First-principles data

optB86b-vdW run on 3-layer WS2 with AbA CaC AbA stacking, site order: bottom to top, uppercase = anion (remark: not checked against measurements) finished: lattice constant (fixed at the lone layer's) = 3.168 Å, interlayer binding energy (per interface) = 24.98 meV/Å², electrostatic potential step (vacuum above minus below) = 0.0 mV, out-of-plane 2D polarization (positive upward) = 0.000 pC/m
optB86b-vdW run on 5-layer stack of BN in Ab Bc Cb Ac Cb stacking, site order: bottom to top, uppercase = anion (remark: not checked against measurements) finished: lattice constant (fixed at the lone layer's) = 2.510 Å, interlayer binding energy (per interface) = 25.47 meV/Å², electrostatic potential step (vacuum above minus below) = 139.1 mV, out-of-plane 2D polarization (positive upward) = 1.232 pC/m